Computed values

Calculations on a Pt dopant on a Ni site in Nb4NiInC2 [P-6m2] (substituted fraction x = 1/4) with DFT-r2SCAN yield a substitutional energy of -1.19 eV.